{"compound": "TaN", "space_group": "P-6m2", "system": "Na migration by the vacancy mechanism, on Ta's site, paired with a vacancy of Ta", "method": "PBEsol on r2SCAN geometries", "remark": "the same calculation in r2SCAN missed its lab check; a structure wasn't relaxed in its final electronic state", "activation energy of diffusion at a fixed vacancy concentration [eV]": 2.21}